Computed values

Calculations on Cs2NdSmSe4 (P2/m) with r2SCAN+rVV10 yield a m_e* of 0.49 mₑ.
Calculations on C4H12CaO10 (P-1) with r2SCAN+rVV10 yield an electron density-of-states effective mass of 5.5 mₑ, an effective density of states at the conduction band edge at room temperature of 3.3e+20 cm⁻³, an energy of the next conduction band above the lowest one of 0.01 eV, a m_h* of 5.7 mₑ, a valence-band density-of-states effective mass of 7.0 mₑ and a 300 K effective density of valence-band states N_V of 4.6e+20 cm⁻³.